Simulation summary

formula & symmetry & method & density ρ [g/cc] & average nearest-neighbor distance [Å] & a [Å] & unit cell dimension c [Å] & mean distance between the silver site and the 6 closest atoms [Å] \\
\hline
PbCaAg$_2$Br$_6$ & R3, rhombohedral & HSE06 hybrid DFT & 4.960 & 2.861 & 7.387 & 20.03 & 2.935 \\